First-principles data

PBEsol run on CsCaSbCl6 in P312, trigonal (remark: without LO-TO splitting) finished: highest optical phonon frequency at Γ = 258 cm⁻¹
PBE0 run on WSnS2Se2 in P-6m2, hexagonal (remark: doubtful: the step to a band edge, which was taken from another method's bands, may not hold here) finished: computed electronic band gap = 1.0 eV